compound; space group; system; method; result; experiment
rhombohedral GaMg; #166; -; DFT-r2SCAN; "resistivity times mean free path, ρλ (in the basal plane) 7.528 10⁻¹⁶ Ω m²; resistivity times mean free path, ρλ (along c) 9.917 10⁻¹⁶ Ω m²"; -
3R-WS2; R3m; at 0.5 GPa; r2SCAN+D3(BJ); "lattice constant a 3.167 Å; lattice constant c 18.40 Å; density 7.729 g/cm³; mean distance to the nearest neighbour 2.403 Å; shortest distance from S to its first shell of neighbours 2.403 Å; longest distance from S to its first shell of neighbours 2.404 Å"; WS2 (3R, R3m) at ambient pressure: a = 3.149, c = 18.434 Å, density 7.73 g/cm³